{"formula": "AgCuRuO4", "sg": "Imma, orthorhombic", "xc": "r2SCAN+U", "convex hull distance ΔE_hull [meV/atom]": 25, "D_calc [g/cm3]": 6.57}
{"formula": "LaY6Ni3", "sg": "Cmc2_1, orthorhombic", "xc": "DFT-r2SCAN", "shortest La–Ni bond length [Å]": 2.56, "shortest Y–Ni bond length [Å]": 2.65}
{"formula": "PdPt5Ga2", "sg": "Pbam, orthorhombic", "xc": "DFT-r2SCAN", "abs(C_Q) for Ga [MHz]": 0.892, "highest Ga NQR frequency [MHz]": 0.508}
{"formula": "Be2B24C", "sg": "C222, orthorhombic", "xc": "DFT-r2SCAN", "V/N [Å³/atom]": 7.1}
{"formula": "Sc3Zr2N4", "sg": "C2/m", "xc": "DFT-r2SCAN", "real permittivity ε′ at 633 nm": -0.08, "imaginary permittivity ε″ at 633 nm": 12}
{"formula": "TlCuSe2", "sg": "I-42d, tetragonal", "xc": "DFT-r2SCAN", "occupied Se 4p band center relative to the Fermi level [eV]": -3.46}
{"formula": "Sc2Ni3Ga", "sg": "P6_3/mmc, hexagonal", "xc": "DFT-r2SCAN", "ρλ product along the least favorable axis [×10⁻¹⁶ Ω m²]": 19.7}
{"formula": "YPd7Bi2", "sg": "I4/mmm, tetragonal", "xc": "DFT-r2SCAN", "shortest Pd–Bi bond length [Å]": 2.77, "shortest Y–Pd bond length [Å]": 2.86}
{"formula": "BiHfSe", "sg": "P3m1, trigonal", "xc": "r2SCAN+rVV10", "formation enthalpy [eV/atom]": -0.82}
{"formula": "CaCuMg14O16", "sg": "Pmmm, orthorhombic", "xc": "r2SCAN shifted to the HSE06 gap", "refractive index n (λ → ∞)": 1.71, "optical dielectric constant": 2.93, "index of refraction n for 589 nm light": 1.74, "Δn (long-wavelength limit)": 0.094, "double refraction for 589 nm light": 0.128, "Abbe number": 31}
{"formula": "LiAg2AlF6", "sg": "Fm-3m, cubic", "xc": "r2SCAN shifted to the HSE06 gap", "refractive index n (λ → ∞)": 1.58, "optical dielectric constant": 2.49, "index of refraction n for 589 nm light": 1.59, "Abbe number": 69, "energy at which direct absorption first reaches 1 per micrometre [eV]": 5.26, "calculated E_onset − E_g [eV]": 0.91}
{"formula": "Mo2N3", "sg": "Cm, monoclinic", "xc": "DFT-r2SCAN", "stiffness matrix element C46 [GPa]": -3.2}
{"formula": "Co3Ni4", "sg": "I4/mmm, tetragonal", "xc": "DFT-r2SCAN", "d ln μ/d ln V of the magnetic moment μ": 0.42, "bulk modulus (K) [GPa]": 222}
{"formula": "KYSnSe4", "sg": "P2_1, monoclinic", "xc": "r2SCAN+rVV10", "electric field gradient (EFG) V_zz at potassium nuclei [×10²¹ V/m²]": 0.60, "asymmetry parameter of the electric field gradient at K": 0.64, "abs(C_Q) for K [MHz]": 0.876, "highest K NQR frequency [MHz]": 0.467, "electric field gradient (EFG) V_zz at yttrium nuclei [×10²¹ V/m²]": -3.57, "asymmetry parameter of the electric field gradient at Y": 0.65}
{"formula": "InCrCl4", "sg": "C2/c", "xc": "r2SCAN+U+rVV10", "calculated E_g (direct) [eV]": 1.49}
{"formula": "C13H14OS", "sg": "P-1", "xc": "r2SCAN+rVV10", "occupation n_2p per C atom": 2.8, "normalized first moment of the occupied C 2p projected density of states about the VBM [eV]": -4.87, "occupation n_1s per H atom": 0.7, "normalized first moment of the occupied H 1s projected density of states about the VBM [eV]": -5.18, "occupation n_2p per O atom": 4.1, "normalized first moment of the occupied O 2p projected density of states about the VBM [eV]": -5.80}
{"formula": "CoTi3Sn2(PO4)6", "sg": "P1", "xc": "r2SCAN+U", "splitting between the top valence band and the next same-spin band [eV]": 0.05, "magnitude of the VBM offset between spin channels [eV]": 0.44}
{"formula": "CaPd3Ga5", "sg": "Cmcm, orthorhombic", "xc": "DFT-r2SCAN", "formation enthalpy [eV/atom]": -0.55}
{"formula": "YAgSe2", "sg": "P3m1, trigonal", "xc": "r2SCAN+rVV10", "stiffness matrix element C11 [GPa]": 94.7, "stiffness matrix element C12 [GPa]": 45.3, "stiffness matrix element C13 [GPa]": 44.7, "stiffness matrix element C33 [GPa]": 84.7, "stiffness matrix element C44 [GPa]": 3.3, "stiffness matrix element C14 [GPa]": -1.0}
{"formula": "C12H16N2O4", "sg": "P2_1/c, monoclinic", "xc": "r2SCAN+rVV10", "V/N [Å³/atom]": 8.2}
{"formula": "Sc4GeSiC2", "sg": "P-6m2, hexagonal", "xc": "DFT-r2SCAN", "avg. Bader vol. (Sc) [Å3]": 10.4, "avg. Bader vol. (Ge) [Å3]": 28.2, "avg. Bader vol. (Si) [Å3]": 27.9, "avg. Bader vol. (C) [Å3]": 17.2}
{"formula": "GaPOS3", "sg": "P1, triclinic", "xc": "DFT-r2SCAN", "electron density-of-states effective mass [mₑ]": 2.0, "effective DOS N_c (T = 300 K) [cm^-3]": 7.3e+19, "energy difference between the first and second conduction bands [eV]": 0.32, "effective mass of holes [mₑ]": 1.8, "hole DOS mass m_dh [mₑ]": 4.2, "valence band effective density of states N_v at 300 K [cm^-3]": 2.1e+20}
{"formula": "ZrNb2V9", "sg": "R-3m", "xc": "DFT-r2SCAN", "electric field gradient (EFG) V_zz at zirconium nuclei [×10²¹ V/m²]": 7.12, "asymmetry parameter of the electric field gradient at Zr": 0.00, "abs(C_Q) for Zr [MHz]": 30.3, "highest Zr NQR frequency [MHz]": 9.09, "electric field gradient (EFG) V_zz at niobium nuclei [×10²¹ V/m²]": 3.75, "asymmetry parameter of the electric field gradient at Nb": 0.00}
{"formula": "Ti6RhPd5", "sg": "Immm, orthorhombic", "xc": "DFT-r2SCAN", "average Bader charge of Ti [e]": 1.29, "average Bader charge of Rh [e]": -1.44, "average Bader charge of Pd [e]": -1.25}